1. Sb2AsSe (space group R-3m): r2SCAN+rVV10 calculated band gap 0.00 eV
2. orthorhombic SrBrCl (space group Pnma): DFT-HSE06 calculated band gap 5.91 eV